Calculated properties

Within DFT-r2SCAN, the Sb_Ca^0 defect (9-fold site) in Ca3Cu2Mn2Sb4 (P-3m1, #164) (33-atom cell) is found to have a density of states within about 0.4 eV of the Fermi level of 0.245 states/eV per atom, a spin polarisation near the Fermi level of 1.14 %, a net spin moment of the cell of 0.745 μB and a largest spin moment on one atom of 4.095 μB.
The V_Ca^0 defect (13-fold site) in SrCa3Zn2 (P4mm, #99) (24-atom cell) was studied in HSE03, where its density of states within about 0.4 eV of the Fermi level equals 0.776 states/eV per atom.
A neutral Rh vacancy (site 3 of 3) in La2Rh4InSn3 (P-4m2) (30-atom cell, from the pure elements) was studied in PET-MAD-S 1.6 (machine-learned potential), where its formation energy equals 0.85 eV.
Within PET-OMat-S (machine-learned potential), La2ZrScBiSb (Imm2, #44) is found to have a bulk modulus of 60 GPa.
Within DFT-r2SCAN, the V_S^0 defect (next to 1 Pt and 2 Sn) in a sheet of Sn2PtS6 (27-atom cell, from the pure elements) is found to have a formation energy of 2.05 eV.
The S_N defect (site 1 of 4) in HfZr7N8 (P-6m2, #187) (12.5% S) was studied in r²SCAN+rVV10, where its density of states within about 0.4 eV of the Fermi level equals 0.300 states/eV per atom.
Within rVV10, Hf2VTe6 (C2/m, #12) is found to have a computed band gap of 0.00 eV.
V7PbAl4C4 (P-6m2, #187) (middle pair) was studied in DFT-HSE06 (remark: doubtful: it includes the strain energy of another functional's geometry), where its interaction energy of the pair (negative for attraction) equals 0.298 eV.
Ni3Si4 (C2/m) was studied in GAM, where its formation energy equals -0.51 eV per atom.
Within DFT-r2SCAN, an YGeBi(001) slab (Cmcm, #63) (10.4 Å film) is found to have a surface energy of 0.66 J/m².
Within HISS+SOC, a Hf2Ni2AlSb(100) slab (I-42d, #122) (10.5 Å film) is found to have an electron affinity of 3.96 eV.
Cs2NaCoF6 (R-3m, #166) was studied in DFT-r2SCAN, where its computed gap between filled and empty levels equals 0.895 eV.
Within DFT (LDA), the (11-20) surface of CsRhSe2 (R3m) (5.8 Å film) is found to have an electron affinity of 2.95 eV.
Within DFT-r2SCAN, Zr2TaRh (P4/mmm, #123) is found to have a density of states within about 0.4 eV of the Fermi level of 0.839 states/eV per atom.
a NiCo2Se4(010) slab (C2/m, #12) (8.9 Å film) was studied in DFT (LDA), where its computed band gap equals 0.00 eV.
Within DFT-PBEsol, an AgAl7(11-20) slab (R-3m, #166) (5.7 Å film) (remark: doubtful) is found to have a density of states within about 0.2 eV of the Fermi level of 0.481 states/eV per atom.
Within r²SCAN+rVV10, the Fe_i^0 defect in Fe9O10 (P-1, #2) (38-atom cell, Fe-rich) (remark: not the ground state; doubtful: it includes the strain energy of another functional's geometry) is found to have a formation energy of 1.19 eV.
Within DFT (LDA), a Ni3Sn-type La3Al(0001) slab (10.7 Å film) is found to have a work function of 3.40 eV.
Within DFT-r2SCAN, the (101) surface of PtPd2Al (I4/mcm) (6.7 Å film) is found to have a computed band gap of 0.00 eV.
Within DFT-r2SCAN, the Zn_Cu defect (site 1 of 3) in MgCu9Sn2 (R-3m, #166) (3.7% Zn) is found to have a density of states within about 0.4 eV of the Fermi level of 0.315 states/eV per atom.
Within PET-MAD-S 1.6+D3(BJ) (machine-learned potential), In5NP4 (R3m, #160) is found to have a volume of 23.2 Å³ per atom.
Within DFT-PBEsol, the Ir_Co defect in Heusler TiCo2Al (Fm-3m, #225) (1 in 16) is found to have a substitution energy of -0.62 eV.
Within DFT-r2SCAN, the Ti_Ta defect (8-fold site) in TaMo (I4/mmm, #139) (1 in 16) is found to have a substitution energy of 0.21 eV.
Ti3CuZn2CdSi2 (Amm2, #38) was studied in DFT-PBEsol, where its density of states within about 0.4 eV of the Fermi level equals 0.772 states/eV per atom.